aqueous conversion of [Cu(C3H4N2)2(H2O)4]²⁺ (octahedral, doublet, ligand bound by 2 ring N, protonated at ring N ×2) to [Cu(C3H4N2)2(H2O)3]²⁺ (square pyramidal, doublet, ligand bound by 2 ring N, protonated at ring N ×2), balanced by liquid water; ligand, in any protonation state: pyrazole by PBE0-D3(BJ)/SMD//B3LYP-D4 with no outer waters (remark: not checked against measurements) -> standard Gibbs energy change at 25 °C -0.9 kJ/mol
aqueous conversion of [AsO(OH)3] (tetrahedral, singlet) to [As(OH)5] (trigonal bipyramidal, singlet), mass-balanced with liquid-phase water by PBE0-D3(BJ)/SMD//B3LYP-D4 with no outer waters (remark: not checked against measurements) -> standard Gibbs energy change at 25 °C 18.9 kJ/mol
aqueous conversion of [MnCl(OH)(H2O)4] (octahedral, sextet) to [MnCl(OH)(H2O)2] (tetrahedral, sextet), mass-balanced with liquid-phase water by LC-ωPBE-D3(BJ)/SMD//B3LYP-D4 with no outer waters (remark: not checked against measurements; a structure keeps a stray imaginary mode) -> standard Gibbs energy change at 25 °C -26.0 kJ/mol
the aqueous conversion of [Ag(C2H4NO2)(H2O)3] (distorted seesaw, singlet, ligand bound by 1 amine N) to [Ag(C2H4NO2)(H2O)] (T-shaped, singlet, ligand bound by 1 amine N and 1 carboxyl O), balanced by liquid water; ligand, in any protonation state: glycinate by r²SCAN-D4/SMD//B3LYP-D4 with no outer waters (remark: not checked against measurements) -> standard Gibbs energy change at 25 °C -8.8 kJ/mol
aqueous conversion of [Sn(C2H4NO2)(H2O)2]⁺ (seesaw, singlet, ligand bound by 1 amine N and 1 carboxyl O) to [Sn(C2H4NO2)(H2O)3]⁺ (square pyramidal, singlet, ligand bound by 1 amine N and 1 carboxyl O), balanced by liquid water; ligand, in any protonation state: glycinate by ωB97M-V/SMD//B3LYP-D4 with 12 explicit outer waters and a learned potential's vibrations (remark: not checked against measurements; unsure by about 10 kJ/mol) -> standard Gibbs energy change at 25 °C 2.0 kJ/mol
the aqueous conversion of [Al(C4H3O6)(H2O)3] (octahedral, singlet, ligand bound by 1 alcohol O and 2 carboxyl O, protonated at alcohol O) to [Al(C4H4O6)(OH)(H2O)3] (octahedral, singlet, ligand bound by 1 alcohol O and 1 carboxyl O, protonated at alcohol O and carboxyl O), balanced by liquid water; ligand, in any protonation state: L-tartrate by ωB97M-V/SMD//B3LYP-D4 with 12 explicit outer waters and a learned potential's vibrations (remark: not checked against measurements; unsure by about 10 kJ/mol) -> standard Gibbs energy change at 25 °C 21.0 kJ/mol
aqueous conversion of [Fe(NH3)2(OH)(H2O)2]⁺ (trigonal bipyramidal, quintet) to [Fe(NH3)2(OH)(H2O)]⁺ (tetrahedral, quintet), mass-balanced with liquid-phase water by LC-ωPBE-D3(BJ)/SMD//B3LYP-D4 with no outer waters (remark: not checked against measurements) -> standard Gibbs energy change at 25 °C -0.5 kJ/mol
aqueous conversion of [SbF4(H2O)]⁻ (distorted square pyramidal, singlet) to [SbF4]⁻ (seesaw, singlet), mass-balanced with liquid-phase water by ωB97M-V/SMD//B3LYP-D4 with no outer waters (remark: not checked against measurements) -> standard Gibbs energy change at 25 °C -15.9 kJ/mol